LAK gives TaCu in R3̄m a DOS within ~0.2 eV of EF of 0.664 states/eV per atom and a Fermi-surface average of vF of 5.849 10⁵ m/s.

LAK predicts that La₂FeAlO₆ in Fm3̄m (pressurized to 6 GPa) (remark: doubtful: the run may have ended in a false, metastable or unconverged electronic or spin state) has a DOS within ~0.2 eV of EF of 0.708 states/eV per atom, an electron spin polarization in an energy window around EF of -48.62 % and a largest on-site spin moment of 2.238 Bohr magnetons.

PBEsol gives HfTiN2 in Pmmn (-1.5% biaxial strain in the (001) plane) a DOS within ~0.2 eV of EF of 0.355 states/eV per atom.

PBE gives NbTiSi₂ in Cmmm a DOS within ~0.2 eV of EF of 0.566 states/eV per atom.

PBE gives ordered W₀.₅Mo₀.₅N in P3m1 a DOS within ~0.2 eV of EF of 0.649 states/eV per atom.

r2SCAN gives WTiO₄ in Cmmm (pressurized to 2 GPa) a DOS within ~0.2 eV of EF of 0.583 states/eV per atom.

LDA gives GeSi₂C₂ in R3m a DOS within ~0.2 eV of EF of 0.194 states/eV per atom.

PBEsol gives InBNSb in P3m1 a DOS within ~0.2 eV of EF of 0.138 states/eV per atom, a GH of 45.41 GPa, an E_VRH of 117.8 GPa, a C11 of 171.2 GPa, a C12 of 71.94 GPa and a C13 of 38.86 GPa.